Computed values

| Crystal | Case | Theory | Remark | Result |
|---|---|---|---|---|
| α-cristobalite SiO2(101) slab with single (Q3) silanols at a coverage of 4.9 nm⁻² | O atom (in C2H6InO3; bonded to 2 O) of the adsorbed product of the step O-InMe2* + O3 → O-InMe(CH2-OOOH)* (earlier: InMe3 binds at O-H and loses Me as CH4), θ = 0.61 nm⁻² | r2SCAN ΔSCF on r2SCAN+rVV10 geometries | not checked against measurements; the product may have lower forms | initial-state part of the O 1s shift (relative to O bonded to 2 O in gaseous O3) -4.51 eV |
| bond cleavage in I2* to give 2 I* at the tetragonal WSi2(112) surface terminated by Si atoms | - | harmonic transition-state theory on optB88-vdW//rev-vdW-DF2 | the same calculation in rev-vdW-DF2 missed its lab check on barriers; the saddle is mainly another motion than the bond's breaking | log10 of the rate constant of the forward reaction in s⁻¹ at 200 °C 11.9; log10 of the rate constant of the forward reaction in s⁻¹ at 300 °C 12.0; log10 of the rate constant of the forward reaction in s⁻¹ at 400 °C 12.0; lg(k_rev/s⁻¹) at 300 °C, site-normalised, unit coverages -5.8; log₁₀ of the surface reaction probability per collision from the gas phase at 300 °C 0.0 |
| bare Ru(0001) slab | (cyclopentadienyl)tris(dimethylamido)hafnium adsorbed on a full inhibitor layer of acetylacetone (enol) (bound by Hacac → C5H7O2* + ½ H2; 2.5 per nm²), less one molecule per cell,, 1.57 nm² of surface per supercell | rev-vdW-DF2//r2SCAN+rVV10 | not checked against measurements | adsorption energy for molecular (undissociated) adsorption, negative if favorable -0.94 eV |
| clean Si0.5Ge0.5(001)-2×1, strained to the lattice of Si (−2.0%) | reaction SiH2Cl2(g) → SiHCl2* + H* (dissociative adsorption) at the two atoms of one dimer (bare Ge and bare Ge), 2.36 nm² cell | transition-state theory on HSE06-D3(BJ)//r2SCAN+rVV10 | r2SCAN+rVV10 missed its lab check on barriers; one random arrangement of the alloy | log10(k/s⁻¹) from the adsorbed state at 800 °C 9.1; log10(k/s⁻¹) from the adsorbed state at 1000 °C 9.5 |